monoclinic ZrTiB in No. 8 by r²SCAN -> mean bond length at the Zr site for 3-fold coordination 2.497 Å, mean bond length at the Ti site for 3-fold coordination 2.401 Å
monoclinic ordered Zr₁.₅Ti₀.₅B in No. 8 by r²SCAN -> mean bond length at the Zr site for 3-fold coordination 2.537 Å, mean bond length at the Ti site for 3-fold coordination 2.373 Å